In3AsSb2 [P-3m1], +1.6% uniaxial strain along [0001], other dimensions held / OFR2 / computed band gap 0.0 eV
CSe2 [P42/mnm, no. 136], at a pressure of 3 GPa / rVV10 / computed band gap 1.2 eV
ordered Hf0.5Ti0.5MoO5 [P-1, no. 2], ε_[001] = +2.4%, uniaxial / RS-DDH / computed band gap 4.3 eV
SiGe [P-4m2] / HSE03 / computed band gap 0.8 eV; vs experiment: Si0.5Ge0.5 (alloy, amorphous): optical gap = 1.45 eV (film, hydrogenated a-Si,Ge:H, about 50 at.% Ge, glow discharge, Tauc plot)
ordered Hf0.25Zr0.75S1.5Se0.5 [P3m1, no. 156] / TM / computed band gap 0.3 eV
ordered MgS0.25Se0.5Te0.25 [Aem2, no. 39] / HSE / computed band gap 2.7 eV
Co5Ge3 [Cmmm], +1.2% biaxial strain in the (010) plane / r²SCAN / computed band gap 0.0 eV
Ca2Au2Ag3 [C2/m] / BEEF-vdW / computed band gap 0.0 eV
Lu2SeO5 [Aem2, no. 39], using the Bi2SeO5 cell parameters / DD-RSH-CAM / computed band gap 7.2 eV
YScIn2N4 [R3m] / HSE / computed band gap 2.1 eV
C11b AlCr2, ε_[100] = -1%, uniaxial / GGA-PBEsol / computed band gap 0.0 eV
ordered Ge1.5Si1.5N4 [R3, no. 146], ε_[0001] = +3%, uniaxial / TASK / computed band gap 4.1 eV
Ir3AgCu4 [Cm], +1% biaxial strain in the (001) plane, other dimensions held / HSE / computed band gap 0.0 eV
MgAl2Se2S2 [C2] / DD-r²SCANH / computed band gap 4.3 eV
PbC2O4 [C2/c, no. 15], (010) in-plane biaxial strain of -0.8% / vdW-DF2 / computed band gap 2.9 eV
GaCuDy2 [P4/mmm, no. 123], ε_[001] = -0.75%, uniaxial / HISS (remark: not the ground state) / computed band gap 0.0 eV
Mg4Cd2S5Se [P3m1, no. 156], +3% [11-20]/[0001] shear strain / MS0 / computed band gap 1.8 eV
FrAgCu2S2 [C2/c], P-1 order / HSE / computed band gap 2.9 eV
rock-salt VN, at a pressure of 8 GPa / HSE / computed band gap 0.0 eV; vs experiment: VN (NaCl type, Fm-3m) at ambient pressure: band gap = 0 eV (a metal, no gap)
GaAlNP [Pmn21] / CAM-B3LYP / computed band gap 3.3 eV
Bi2InAu2 [P21/m, no. 11] / rMS-RPBEl / computed band gap 0.0 eV
MnHgNa2Cl6 [R3, no. 146], AFM, alternating (10-10) planes / HSE / computed band gap 2.8 eV
NbSb [P213, no. 198] / HSE / computed band gap 0.0 eV
SrO2 [Pnma, no. 62], (010) in-plane biaxial strain of +1.5% / HLE17 / computed band gap 3.8 eV
Ba2AgIn2O6 [C2/m] / MVS / computed band gap 0.0 eV
WPtNi6 [P4/mmm] / r²SCAN-L / computed band gap 0.0 eV
h-W2N3 / rVV10 / computed band gap 0.0 eV
V2AgScO7 [C2, no. 5] / MN12-SX / computed band gap 3.5 eV
CN6O [Pnma], at 2 GPa / vdW-DF3-opt1 / computed band gap 3.3 eV
AgCu2Sb [P4/mmm, no. 123] / HSE / computed band gap 0.0 eV
Ga4B3N7 [R3, no. 146] / HSE / computed band gap 4.7 eV
ordered In0.2Ga0.8P [Cm, no. 8], using the InGa4As5 cell parameters / HSE / computed band gap 1.5 eV